Calculated properties

When Li24Zr6O29 (P1, No. 1) is calculated with r2SCAN+rVV10, the magnetic moment is 0.00 μB/atom.